First-principles data

With GGA-PBEsol, we obtain for rhombohedral TiFe2PbO6 in R3 (+1% biaxial strain in the (0001) plane) a (0001) out-of-plane strain of -0.986 %.
With GGA-PBE, we obtain for CuPt-ordered In0.5Ga0.5Sb in R3m (-1.2% biaxial strain in the (0001) plane) a (0001) out-of-plane strain of 0.611 %.